DFT results

Ba2STe (#166) was studied in PET-OMat-S+D3(BJ) (machine-learned potential), where its volume per atom equals 37.3 Å3/atom.
312 MAX phase Ti3C2Ge was studied in r²SCAN, where its density of states within about 0.4 eV of the Fermi energy equals 0.310 states/eV per atom.
Within r²SCAN, Na2BiIO6 (#225) (remark: doubtful: two programs disagree under PBEsol) is found to have a formation energy from the elements of -1.14 eV atom⁻¹.
RhNiZn2 (P4/mmm) was studied in SOGGA, where its lowest zone-centre optic mode frequency (negative when imaginary) equals 86.79 cm-1.
Cu2MoBr6 (R-3) was studied in optB86b-vdW, where its density of states within about 0.2 eV of the Fermi energy equals 0.499 states/eV per atom, its DOS spin polarization near EF equals 99.33 % and its maximum site-projected spin moment equals 1.795 μB.
Zr6Ta3Ir2Rh (#65) (+2.25% (100) biaxial strain, out-of-plane dimension fixed) was studied in r²SCAN, where its lowest zone-centre optic mode frequency (negative when imaginary) equals -40.97 cm-1.
YGaSe3 (#160) was studied in rev-vdW-DF2, where its second-order elastic constant C33 equals 50.20 GPa, its second-order elastic constant C44 equals 17.17 GPa and its νH equals 0.245.
Within LDA, Sr5Mg (#189) (remark: doubtful: the average over energy may be far from the value at the Fermi level itself, and can even change the other way) is found to have a density of states within about 0.2 eV of the Fermi energy of 1.067 states/eV per atom.